Crystal; Symmetry; System; Functional; Remark; Ionization potential [eV]
InGa5Te3Se3; -; neutral v_Se (site 1 of 3) in a sheet, supercell size: 36 atoms; HISS; doubtful; 5.66
YbBr2; Pbcn; (010) surface, 8.1 Å film; HSE12s; -; 6.56
CsNa2H2F; Immm, No. 71; (010) surface plane, film 6.9 angstroms in thickness; r²SCAN; -; 4.31
CdAlCl4; P-1; sheet, 2 layers; LDA; -; 6.61
PbSnSe2; R3m, No. 160; sheet, 1L; r²SCAN+rVV10; doubtful; 5.94
ordered GaTe0.5Se0.5; -; neutral Ga_Te in a sheet, supercell size: 32 atoms; r²SCAN+D3(BJ); doubtful; 4.98
Cs2BaCd2Se4; C2/m, No. 12; (010) surface plane, film 6.7 angstroms in thickness; HLE16; -; 4.16
plumboselite (Pb3SeO5); -; sheet, 2-layer; r²SCAN+rVV10; -; 5.58
Mn2Sn3O8; C2/m, No. 12; (100) surface plane, film 10.0 angstroms in thickness; HSE12s; doubtful: this k-mesh is coarse for a metal; 6.23
ordered Sn0.5Ge0.5S0.5Se1.5; Cm, No. 8; sheet, 2-layer; LDA; doubtful; 5.70
Cs2PdS2; Immm, No. 71; (010) surface plane, film 18.4 angstroms in thickness; optB86b-vdW; -; 3.77
Rb2AgCl7; C2/m, No. 12; (010) surface plane, film 13.7 angstroms in thickness; GGA-PBEsol; -; 6.86
In2GaAlSe6; C2/c; (010) surface, 8.2 Å film; r²SCAN; -; 5.91
RbFeO6I; P312, No. 149; (11-20) surface plane, film 7.5 angstroms in thickness; GGA-PBEsol; -; 6.50
La4N2O3; C2/m; (010) surface, 7.3 Å film; HSE12; -; 3.79
In5N2As2Sb; R3m; (11-20) surface, 8.0 Å film; HSE06; -; 4.87
ordered AlAs0.25Sb0.75; P3m1, No. 156; (11-20) surface plane, film 10.6 angstroms in thickness; HSEsol; -; 5.43
Cs2NaScH6; Fm-3m; (110) surface, 12.5 Å film; LDA+SOC; -; 5.01
Ag2SiTe3; Cc; (010) surface, 13.3 Å film; HISS+SOC; -; 5.86
calcium stannate (CaSnO3); -; (110) film, roughly 12 angstroms thick, using the ordered phase's crystallographic axes; r²SCAN; -; 5.83
K2NaScF6; -; (100) film, approximately 12 Å thick, with Cl on the outermost F sites; r²SCAN; -; 7.79
In2AlPAs2; I-4m2, No. 119; (100) surface plane, film 6.2 angstroms in thickness; r²SCAN; -; 5.32
Rb2NiH4; I4/mmm; (100) surface, 11.7 Å film; r²SCAN; -; 3.18
ordered Mg0.5Cd0.5S; R3m, No. 160; (11-20) surface plane, film 10.2 angstroms in thickness; TASK; -; 6.32
ordered Hg0.2Zn0.8S0.4Te0.6; R3m, No. 160; (11-20) surface plane, film 8.3 angstroms in thickness; GGA-PBEsol; -; 5.30
antifluorite Mg2Ge; Fm-3m; (111) surface, 7.4 Å film; GGA-PBEsol; -; 3.41
Hf2PtNiSi2; R3m, No. 160; (11-20) surface plane, film 4.2 angstroms in thickness; r²SCAN+rVV10; -; 4.01
CsTlCu2Cl4; I222, No. 23; (010) surface plane, film 4.0 angstroms in thickness; GGA-PBEsol; -; 5.54
InAl2P2Sb; I-4m2, No. 119; (100) surface plane, film 6.2 angstroms in thickness; HSE06; -; 5.24
NaTaBr6; C2/m, No. 12; sheet, 2-layer; vdW-DF-cx; -; 6.84
LiH2N; -; Ni_Li in a sheet, x_Ni = 12.5%; r²SCAN; doubtful: the cells may differ in a second way, such as a distortion that only some of them made, so their differences needn't come from the stated change; 3.09
MgTlO6I; P312, No. 149; (11-20) surface plane, film 5.2 angstroms in thickness; optPBE-vdW; -; 7.51